DFT results

Ba3BPO3 [P63/mmc, hexagonal]
functional: PET-MAD-S 1.6 (machine-learned potential)
mean lattice thermal conductivity at 300 K: 1.468 W/(m K)
lattice thermal conductivity across the c axis at 300 K: 1.549 W/(m K)
lattice thermal conductivity along the c axis at 300 K: 1.308 W/(m K)
mean lattice thermal conductivity at 300 K with a single isotope of each element: 1.487 W/(m K)

Mn2Ge [P63/mmc], -1% biaxial strain in the (0001) plane
functional: DFT (PBEsol)
volume: 11.9 Å³/atom

LuGa4AlP6 [P3m1, trigonal]
functional: PET-OMat-S (machine-learned potential)
remark: without LO-TO splitting
highest zone-center phonon: 441 cm-1

CdZn4SeTe4 [R3m], -2.4% biaxial strain in the (10-10) plane
functional: DFT (r2SCAN)
volume: 27.8 Å³/atom